First-principles data

[r2SCAN+rVV10//rev-vdW-DF2] reaction Co(iPr-amd)2* → Co(iPr-amd)* + iPr-amd* on Co/Si-terminated CoSi(100) precovered with 10.2 H per nm², 1.56 nm² cell, iPr-amd: N,N'-diisopropylacetamidinate (remark: the same calculation in rev-vdW-DF2 missed its lab check on clean surfaces' barriers; the energy of spin polarization is rev-vdW-DF2's; close to its periodic image, so may depend on the cell's size; only an estimate, as no saddle converged; the slab's lower magnetic state isn't used; may be bound too weakly, as this method favours another spin): forward activation barrier from the adsorbed reactant = 0.18 eV